Computed values

Crystal; Space group; Method; Calculated G0W0+SOC band-gap mismatch relative to a target of 0.95 eV [eV]
Ca3Zn2As2H4; R-3m, No. 166; derived from G₀W₀@r2SCAN (with r2SCAN's spin-orbit coupling added); 0.60
HfSiTe4; Cmc2_1, No. 36; derived from G₀W₀@r2SCAN (with r2SCAN's spin-orbit coupling added); 0.10